Calculations on the Al_Ge defect (next to 2 Ge and 2 Sn) in Sn5Ge5Si2 in No. 6 (1/10 substitution) with r²SCAN+SOC yield a density of states within about 0.4 eV of the Fermi level of 0.149 states/eV per atom. With r²SCAN+rVV10, we obtain for the Au_Ir defect in Al2IrHf in No. 63 (1/8 substitution) a density of states within about 0.4 eV of the Fermi level of 0.353 states/eV per atom. With HSE12, we obtain for the Tl_Al defect in AlSc2Si2 in No. 127 (1/6 substitution) a density of states within about 0.4 eV of the Fermi level of 0.260 states/eV per atom. Calculations on the Cd_Ga defect in GaNi4Zr in No. 216 (1/4 substitution) with MS0 yield a density of states within about 0.4 eV of the Fermi level of 0.727 states/eV per atom. Calculations on the Vac_Mg^0 defect (next to 4 Mg and 12 Zn) in Zn8RuMg3 in No. 156 (36-atom host supercell) with r²SCAN+SOC yield a density of states within about 0.4 eV of the Fermi level of 0.255 states/eV per atom. Calculations on the In_Si defect in Y4SiPTe2 in No. 10 (1/4 substitution) with r2SCAN yield a density of states within about 0.4 eV of the Fermi level of 0.284 states/eV per atom. Calculations on the Sb_Ir defect in IrNb in No. 123 (1/16 substitution) with PBEsol yield a density of states within about 0.4 eV of the Fermi level of 0.743 states/eV per atom. Calculations on In2Ba3As3P in No. 8 with SG4 yield a density of states within about 0.4 eV of the Fermi level of 0.111 states/eV per atom.